First-principles data

| compound | symmetry | system | theory | remark | result | observed |
|---|---|---|---|---|---|---|
| HfSnSiGeO7 | P1 | - | r2SCAN meta-GGA | - | mean clamped-ion dielectric constant 3.961; directionally averaged long-wavelength refractive index 1.990 | - |
| Zn4Se3SF4 | P1 | - | r2SCAN meta-GGA | - | mean clamped-ion dielectric constant 3.724; directionally averaged long-wavelength refractive index 1.930 | - |
| CdAg2SiS3Te | Cm | - | DFT (PBEsol) | doubtful | mean clamped-ion dielectric constant 8.115; directionally averaged long-wavelength refractive index 2.849 | - |
| Li6TePo2 | Immm | - | r²SCAN+D3(BJ)-ATM | - | mean clamped-ion dielectric constant 5.025; directionally averaged long-wavelength refractive index 2.242 | - |
| InSr2NaI5Br | P1 | - | DFT (PBEsol) | - | mean clamped-ion dielectric constant 3.840; directionally averaged long-wavelength refractive index 1.960 | - |
| strontium zinc oxide | Cmcm | - | DFT (PBEsol) | - | mean clamped-ion dielectric constant 4.301; directionally averaged long-wavelength refractive index 2.074; minimum optical phonon frequency ω_min at the Γ point (imaginary modes negative) -32.65 1/cm | - |
| CuNa4KO2Se | P4/mmm | - | LDA+U | - | mean clamped-ion dielectric constant 3.592; directionally averaged long-wavelength refractive index 1.895; linear birefringence (e-ray index minus o-ray index) 0.026 | - |
| hexagonal lanthanum oxide | P-3m1 | - | DFT (PBEsol) | - | mean clamped-ion dielectric constant 4.888; directionally averaged long-wavelength refractive index 2.211; linear birefringence (e-ray index minus o-ray index) -0.016 | electronic permittivity 4 (refractive index squared), refractive index 2.03 (at 589 nm) |
| LaLu3Te4F4 | Imm2 | - | r2SCAN meta-GGA | doubtful | mean clamped-ion dielectric constant 7.651; directionally averaged long-wavelength refractive index 2.766 | - |
| Ag3NaRb2Cs2S4 | Fmm2 | - | r²SCAN+D3(BJ)-ATM | - | mean clamped-ion dielectric constant 4.578; directionally averaged long-wavelength refractive index 2.140 | - |
| GaIn3Se2S2 | R3m | - | r²SCAN+D3(BJ)-ATM | doubtful | mean clamped-ion dielectric constant 6.580; directionally averaged long-wavelength refractive index 2.565 | - |
| Hf2N2O | I4/mmm | - | DFT (PBEsol) | - | mean clamped-ion dielectric constant 5.483; directionally averaged long-wavelength refractive index 2.342; linear birefringence (e-ray index minus o-ray index) -0.444 | - |
| gallium niobate | C2/m | - | r²SCAN+D3(BJ) | - | mean clamped-ion dielectric constant 4.213; directionally averaged long-wavelength refractive index 2.053 | - |
| MgZnGeSeS3 | P1 | - | r2SCAN meta-GGA | - | mean clamped-ion dielectric constant 5.317; directionally averaged long-wavelength refractive index 2.306 | - |
| scandium copper selenide (ScCuSe2) | P-42_1m | at the lattice parameters of ScCuS2 | r2SCAN meta-GGA | doubtful | mean clamped-ion dielectric constant 11.74; directionally averaged long-wavelength refractive index 3.427 | - |
| Al2CuAgS2Te2 | C2 | - | DFT (PBEsol) | doubtful | mean clamped-ion dielectric constant 8.387; directionally averaged long-wavelength refractive index 2.896 | - |